Simulation summary

## Sn3SiO8 (R-3)
MACE-MPA-0 (machine-learned potential) results
lowest optical phonon at the zone centre (negative if imaginary): 88.57 cm⁻¹